Simulation summary

Formula & Case & Method & Remark & Harmonic wavenumber (intensity-weighted mean) [cm-1] \\
\hline
NH$_2$/NH-terminated β-Si$_3$N$_4$(10-10) (4.5 NH$_2$ nm⁻², 4.5 NH nm⁻²) & band of the Si-C stretch of CH3 bonded to Si (mixed with the rock of CH3 bonded to Si; 3 modes per cell) at the reacting site after the step N-H* + SiMe3(NMe2) → N-SiMe3* + HNMe2, 1.3 nm² supercell & DFT-PBEsol & such values missed their lab check in r2SCAN+rVV10; the product may have lower forms & 665 \\